PBEsol gives CaNb2S6 (space group C2/m) (-3% uniaxial strain along [100], other dimensions held) a strain energy Es of 5.182 meV per atom and a σ (uniaxial, tension positive) of -2.120 GPa.

WC gives MnSbS2Br (space group C2/m, #12) a maximum local spin moment of 4.284 Bohr magnetons.

vdW-DF2 gives NiHf2Si3 (space group Fmmm, #69) a computed E_gap of 0.00 eV.

LDA gives Ti2HfN3 (space group C2/m, #12) (+0.5% isotropic strain within the (010) plane) an electronic density of states near the Fermi level (within about 0.4 eV) of 0.376 states/eV per atom, a strain energy Es of 1.126 meV per atom and an average in-plane stress (tensile positive) of 3.479 GPa.

r²SCAN gives Mo2PtNiSi2 (space group F-43m) a ΔHf of -0.03 eV/atom.

PBEsol gives MgCd3Se3Te (space group Pmm2) (on the lattice of MgPb3Se3Te) (remark: doubtful: a control may not isolate what it is meant to, or may not be quite as described) an electronic density of states near the Fermi level (within about 0.2 eV) of 0.152 states/eV per atom.

HSE06 predicts that NiK4O4 (space group C2/m, #12) has a computed E_gap of 1.41 eV.

PET-OMat-S+D3(BJ) (machine-learned potential) gives Ga2AuAgS4 (space group P2221, #17) an average volume per atom of 21.1 Å^3/atom.

N12 predicts that SnZrHf2S8 (space group P1, #1) (atomic ordering with P1 symmetry) (remark: doubtful) has a conduction-band effective mass of 0.54 m0.

SevenNet-l3i5 (machine-learned potential) gives CuAcTeO6 (space group P312, #149) a Hill shear modulus of 42.38 GPa, a Hill-averaged Young's modulus of 113.3 GPa, an elastic stiffness c11 of 195.2 GPa, an elastic stiffness c12 of 111.9 GPa, an elastic stiffness c13 of 73.72 GPa and an elastic stiffness c33 of 154.0 GPa.

SevenNet-0 (machine-learned potential) gives BaScB2O6 (space group R-3) a ΔHf of -2.77 eV/atom.

r²SCAN predicts that In2Rh (space group I4/mcm, #140) has a ΔHf of -0.41 eV/atom.

HSE06+BSE gives beta-PbO (ε_[010] = +2%, uniaxial) a median of the optical transition energies of 4.629 eV.

PBEsol gives Ga2Ag2Eu (space group I4/mmm, #139) a magnetic moment of 1.39 Bohr magnetons per atom.

PET-OMat-S (machine-learned potential) predicts that InRhCe (space group P-62m, #189) (ε_biax = +1.5% in the (0001) plane, all other strains zero) has a strain energy Es of 5.920 meV per atom and an average in-plane stress (tensile positive) of 2.729 GPa.

LDA predicts that Y2MgAl (space group P4/mmm) has an average volume per atom of 23.6 Å^3/atom.

rev-vdW-DF2 gives C10H15N3S8 (space group P1, #1) a conduction-band effective mass of 3.02 m0.

r²SCAN predicts that Sc2SiO (space group R-3m, #166) has an electronic density of states near the Fermi level (within about 0.2 eV) of 0.490 states/eV per atom and an average Fermi velocity of 4.325 10⁵ m/s.

r²SCAN gives SnAg (space group Cmcm, #63) an electronic density of states near the Fermi level (within about 0.2 eV) of 0.357 states/eV per atom and an average Fermi velocity of 10.70 10⁵ m/s.

BEEF-vdW gives PtHf3Se8 (space group P1, #1) (atomic ordering with P1 symmetry) (remark: doubtful: it includes the strain energy of another functional's geometry) a relative energy E_rel (reference: C2/m ordering) of 22.23 meV per atom.

r²SCAN+D3(BJ) predicts that TaSe2 (space group Fmm2) has a computed E_gap of 0.00 eV. Experimentally, TaSe2 (phase not stated) has a band gap of 0 eV (a metal, no gap).

rev-vdW-DF2 gives ZrHfI4Cl2 (space group C2, #5) (remark: doubtful) an electronic density of states near the Fermi level (within about 0.2 eV) of 0.516 states/eV per atom.

r²SCAN gives Ti5C4N (space group Immm, #71) (+0.75% isotropic strain within the (010) plane) a longest N–neighbour distance in the first coordination sphere of 2.187 Å and a relative change in the (010) interplanar spacing of -0.333 %.

BEEF-vdW gives Ag8Fe (space group I4/mmm, #139) a ΔHf of 0.16 eV/atom.

PBEsol+DMFT predicts that InPt6Co (space group P4/mmm, #123) (-0.5% isotropic strain within the (001) plane) (remark: not the ground state) has a computed E_gap of 0.00 eV.

PET-OMAD-S (machine-learned potential) predicts that Pd15Nb2HfSi3 (space group Cmmm, #65) (ε_[010] = +0.8%, uniaxial) has an average volume per atom of 15.1 Å^3/atom.

PBEsol gives Sb2B2P3As (space group P3m1) (on the lattice of Al2B2P3As) an electronic density of states near the Fermi level (within about 0.2 eV) of 0.331 states/eV per atom.

HSE06 gives ZnCd2SnSe4 (space group P1, #1) a theoretical density of 5.424 g/cm^3, a ⟨dNN⟩ of 2.578 Å, a unit-cell parameter a of 7.305 Å, a unit-cell parameter b of 8.419 Å, a lattice constant c of 8.575 Å and a ⟨dNN⟩ (Sn site, 4-fold coordination) of 2.863 Å.

r²SCAN gives Ta4AuC2Bi (space group P-6m2) a computed E_gap of 0.00 eV.

PBEsol predicts that InGaScBN4 (space group Pm, #6) has a conduction-band effective mass of 0.23 m0.

PBEsol gives Ga4NiMn (space group P4/mmm, #123) a ΔHf of -0.24 eV/atom.

MACE-MPA-0 (machine-learned potential) predicts that InCdBi (space group Pnma) has a Hill shear modulus of 3.84 GPa, a Hill-averaged Young's modulus of 11.11 GPa, a ν_VRH of 0.446, a longitudinal wave velocity of the polycrystalline aggregate of 2.177 km/s, a vt (polycrystal) of 0.678 km/s and a Debye temperature from elastic constants of 74.95 K.